HfCo5 [F-43m], copper-for-cobalt substitution (CuCo) (16-fold site), 1 out of 20 by PBEsol → ΔE_sub 0.1 eV
Cd5HgSeTe5 [P3m1], neutral Cd vacancy (site 5 of 5), 36-atom cell by PBEsol → computed HOMO-LUMO gap 0.000 eV
MgHf2Pd9 [P4/mmm], neutral Pd vacancy (site 4 of 4), 24-atom cell by r²SCAN → mean outward NN displacement Δr around the defect -0.025 Å, maximum host-atom displacement Δr_max 0.079 Å
Sc2NiIn [P4/mmm], neutral native scandium interstitial (Sc_i), 32-site supercell by HSEsol → DOS within ~0.4 eV of EF 0.453 states/eV per atom